Simulation summary

amorphous In-Ga-Zn-O (In:Ga:Zn = 5:1:3), In atom (bonded to 6 O; 2.78 Å from the defect) at an O vacancy with one H 3.0 Å away (charge -1; as H on metal; the missing O was bonded to 1 Ga and 2 Zn; the metals nearest to the vacant site are Ga at 1.6 Å, Zn at 1.7 Å, Zn at 2.0 Å, Zn at 3.0 Å and Zn at 3.2 Å)
functional: LAK on r2SCAN geometries
remark: such values missed their lab check, which had only other elements; a learned potential made the glass; it may ionize in a larger cell; metals trap two of the electrons, and in HSE06 such forms are almost never as stable as charge +1
¹¹⁵In quadrupolar coupling constant C_Q: -204 MHz

monoclinic HfO2 (P21/c), Si on Hf's site next to a vacancy of Hf, charge -3, C1 symmetry, local vibrational mode: the highest of 3, mainly a stretch of O-Si
functional: r2SCAN meta-GGA
remark: its lab check passed, but had no case like this
change in harmonic wavenumber when the defect's silicon-28 atom is replaced by silicon-30: -12.8 1/cm
Δω_harm (¹⁶O → ¹⁸O at an O site 1.58 Å from the defect Si): -26.8 1/cm

low-cristobalite SiO2(101) carrying 4.9 single (Q³) SiOH groups per 100 Å², reaction O-H* + B(NMe2)3 → O-B(NMe2)2* + HNMe2 (first ligand exchange), 1.63 nm² cell
functional: HSE06-D3(BJ)//r2SCAN+rVV10
slab LUMO energy relative to vacuum after the reaction step (any gaseous product removed): -1.09 eV

H/Si(110) (H-capped everywhere but the reacting site), band of the Si-Si stretch of SiH3 bonded to Si (mixed with the motion of the slab's own bonds; one mode per cell) at the reacting site after the step Si2H6(g) → SiH3* + SiH3* (at two bonded surface atoms (bare Si and bare Ge)), 1.3 nm² cell
functional: rev-vdW-DF2
remark: not checked against measurements; the product may have lower forms; less sure, as it couples to atoms that were held
integrated IR absorption intensity per cell, polarised along the surface normal: 0.0 km/mol